DFT results

Ca6PtO8 (No. 225) was studied in LDA (remark: doubtful: it includes the strain energy of another functional's geometry), where its formation enthalpy equals -2.86 eV per atom.

Within GGA-PBEsol, MgLa2TiO6 (No. 148) is found to have a formation enthalpy of -3.34 eV per atom.